DFT results

WC run on LaNbO4 (space group I41/a), neutral La vacancy, 24-atom cell, from the pure elements finished: ΔE_f = 14.8 eV
r²SCAN run on YGa₂ (space group P6/mmm), neutral vacant gallium site, 24-atom supercell, Y-rich conditions (remark: doubtful: it includes the strain energy of another functional's geometry) finished: ΔE_f = 0.7 eV
LDA run on InFeO₃ (space group P6₃/mmc), neutral iron antisite on the indium site, vs. pure elements, 30 atoms/cell finished: ΔE_f = 1.0 eV
MACE-MPA-0 (machine-learned potential) run on FeNiB2 (space group Pmn21), neutral Fe vacancy, 32-atom cell, from the pure elements finished: ΔE_f = 1.3 eV
PBEsol run on NaLiTa₂O₆ (space group R3), neutral lithium antisite on the sodium site, vs. pure elements, 40 atoms/cell finished: ΔE_f = -0.3 eV
PBE run on GePb₂ (space group I4̄m2), neutral germanium antisite on the lead site (next to 2 Ge and 2 Pb), 30-atom supercell, Pb-rich conditions finished: ΔE_f = -0.9 eV
PBEsol run on Si₉C (space group R3m), neutral vacant silicon site (site 8 of 9), 40-atom supercell, C-rich conditions finished: ΔE_f = 2.9 eV
r²SCAN run on dipotassium molybdate (space group Fd3̄m), neutral vacant oxygen site, vs. pure elements, 28 atoms/cell finished: ΔE_f = 5.3 eV
rVV10 run on TeSe (space group P2), neutral selenium antisite on the tellurium site (next to 1 Se and 1 Te), 24-atom supercell, Se-rich conditions finished: ΔE_f = 0.0 eV
LDA run on WSeTe (space group P6̄m2), neutral tungsten antisite on the selenium site, vs. pure elements, 24 atoms/cell (remark: doubtful: it includes the strain energy of another functional's geometry) finished: ΔE_f = 5.9 eV
MACE-MPA-0 (machine-learned potential) run on WMoSe₄ (space group P3̄m1), neutral tungsten self-interstitial, vs. pure elements, 36 atoms/cell (remark: doubtful: it includes the strain energy of another functional's geometry) finished: ΔE_f = 4.4 eV
PW91 run on Ti₃HfCN₃ (space group R3m), neutral titanium antisite on the hafnium site, vs. pure elements, 32 atoms/cell (remark: doubtful: it includes the strain energy of another functional's geometry) finished: ΔE_f = -0.2 eV
optB86b-vdW run on Ta₂Nb₄AsP₅ (space group Cm), neutral arsenic self-interstitial, vs. pure elements, 36 atoms/cell (remark: doubtful: it includes the strain energy of another functional's geometry) finished: ΔE_f = 4.6 eV
rev-vdW-DF2 run on W₄Se₇Te (space group P3m1), neutral vacant tungsten site (site 1 of 4), vs. pure elements, 36 atoms/cell finished: ΔE_f = 3.1 eV
PET-OMat-S (machine-learned potential) run on Pt₅Ni₃Ge₂Si₆ (space group Pm), neutral vacant nickel site (site 2 of 3), vs. pure elements, 32 atoms/cell finished: ΔE_f = 1.5 eV
PBE run on Ga₂Al₃As₃Sb₂ (space group P1), neutral aluminum antisite on the gallium site (next to 4 As), vs. pure elements, 30 atoms/cell finished: ΔE_f = -0.3 eV
r²SCAN run on zinc sulphide (space group Cm), neutral vacant sulfur site (site 5 of 5), 30-atom supercell, S-rich conditions (remark: doubtful: it includes the strain energy of another functional's geometry) finished: ΔE_f = 3.9 eV
PET-OMAD-S+D3(BJ) (machine-learned potential) run on W₃MoS₈ (space group Imm2), neutral vacant sulfur site (site 2 of 4), vs. pure elements, 24 atoms/cell finished: ΔE_f = 3.7 eV
PBEsol run on Ga₂NP (space group P3m1), neutral gallium antisite on the phosphorus site, vs. pure elements, 36 atoms/cell finished: ΔE_f = 1.8 eV
r²SCAN run on Si₅C₄Ge (space group Cm), neutral germanium antisite on the silicon site (next to 3 C), vs. pure elements, 30 atoms/cell finished: ΔE_f = 1.1 eV
PBEsol run on Si8CGe7 (space group P1), neutral Si vacancy (site 3 of 4), 32-atom cell, from the pure elements finished: ΔE_f = 2.6 eV
PET-MAD-S 1.6 (machine-learned potential) run on GeSiCSn (space group R3m), neutral tin antisite on the germanium site, -2% biaxial strain in the (0001) plane of the ordered structure, 28-atom supercell, referenced to the pure elements finished: ΔE_f = 1.1 eV
r²SCAN run on TiHf2C2N (space group I4mm), neutral N vacancy, 30-atom cell, from the pure elements (remark: doubtful) finished: ΔE_f = 3.9 eV
PBE run on Sn₂Ge₃Si₃ (space group Pm), neutral germanium antisite on the tin site (site 1 of 2), vs. pure elements, 32 atoms/cell finished: ΔE_f = -0.3 eV